[r²SCAN+rVV10] In6Sb2As3P in P1: bulk elastic modulus = 56 GPa